Computed values

Calculations on trigonal SnPt3Se8 [#164] with optB88-vdW yield a DOS within ~0.4 eV of E_F of 0.175 states/eV per atom. Calculations on hexagonal SrAu3Ga2 [#191] with WC (remark: doubtful) yield a DOS within ~0.4 eV of E_F of 0.431 states/eV per atom. With OFR2, we obtain for the neutral In(Pd) defect in tetragonal HfPd4In3 [#139] (32-atom supercell) a DOS within ~0.4 eV of E_F of 0.350 states/eV per atom. With GGA-PBEsol, we obtain for antiperovskite Yb3SnO [#221] a DOS within ~0.4 eV of E_F of 8.271 states/eV per atom.